DFT results

[r2SCAN+D3(BJ)] Ga6TeSe2S3, atomically thin sheet, uniaxially strained by +1.6% along a shortest lattice vector, transverse dimensions unchanged (remark: doubtful): electron affinity = 4.1 eV
[DFT (PBEsol)] SnZnSSe, atomically thin sheet (remark: doubtful): electron affinity = 4.7 eV
[HSE06@PBE] Sn2GeMgO4, atomically thin sheet (remark: doubtful): electron affinity = 2.0 eV
[vdW-DF] Mg2GeSe6S, atomically thin sheet (remark: doubtful): electron affinity = 4.6 eV
[hybrid DFT (HSE06)] La2OSe2, sheet: electron affinity = 4.2 eV
[DFT (PBEsol)] BaSb2Te4, atomically thin sheet, in the PbSb2Te4 lattice: electron affinity = 4.4 eV
[PBE0@PBE] SnPt2S2Te3Se, atomically thin sheet, +1.2% uniaxial strain along the shortest lattice vector (remark: doubtful): electron affinity = 3.7 eV
[DFT (PBEsol)] platinum disulphide (PtS2), atomically thin sheet, strained +2% along both in-plane axes: electron affinity = 4.7 eV
[HSE06@PBE] tin(II) sulfate (SnSO4), atomically thin sheet, strained -0.5% along both in-plane axes: electron affinity = 3.3 eV
[DFT (r2SCAN)] MoSeTe, atomically thin sheet (remark: doubtful): electron affinity = 4.1 eV
[DFT (PBEsol)] As4P3Br3, atomically thin sheet, -1.2% uniaxial strain along the shortest lattice vector (remark: doubtful): electron affinity = 4.5 eV
[DFT (PBEsol)] ZrSSe, atomically thin sheet (remark: doubtful): electron affinity = 5.7 eV